{"formula": "Zn6Cu", "sg": "#225", "xc": "vdW-DF-cx", "average volume per atom [Å³/atom]": 14.6}
{"formula": "TlBaO6I", "sg": "#149", "xc": "PBEsol", "minimum optical phonon frequency ω_min at the Γ point (imaginary modes negative) [cm^-1]": 61.47, "average electronic part of the relative permittivity": 3.866, "directionally averaged long-wavelength refractive index": 1.966}
{"formula": "Na2Li2CaP2", "sg": "R-3m", "case": "-2.4% uniaxial strain along [1-100], other dimensions held", "xc": "PBEsol", "strain energy [meV atom⁻¹]": 3.311, "applied uniaxial stress (σ > 0 for tension) [GPa]": -2.383}
{"formula": "RhMo2Ti2", "sg": "#139", "xc": "HSEsol", "calculated band gap E_g [eV]": 0.00}
{"formula": "ZnCu2Br4", "sg": "#121", "xc": "DD-PBE0", "calculated band gap E_g [eV]": 3.47}
{"formula": "SrGaSi", "sg": "P-6m2", "xc": "HSE06", "N(E) within ~0.4 eV of E_F [states/eV per atom]": 0.302}
{"formula": "Sr3K3P2Sb", "sg": "#189", "xc": "PBEsol", "arithmetic mean of the Voigt and Reuss shear moduli [GPa]": 7.66, "Hill Young's modulus E_H [GPa]": 21.12, "elastic tensor component C11 [GPa]": 37.91, "elastic tensor component C12 [GPa]": 33.46, "elastic tensor component C13 [GPa]": 15.72}
{"formula": "hexagonal lanthana", "sg": "#164", "case": "+1.8% shear strain between [1-100] and [0001]", "xc": "r2SCAN", "minimum optical phonon frequency ω_min at the Γ point (imaginary modes negative) [cm^-1]": 102.0, "average κ_L at 300 K [W m-1 K-1]": 3.935, "phonon thermal conductivity perpendicular to the c-axis at 300 K [W m-1 K-1]": 3.973, "lattice thermal conductivity in the c direction at 300 K [W m-1 K-1]": 3.860, "mean κ_lat of the monoisotopic crystal at T = 300 K [W m-1 K-1]": 3.936}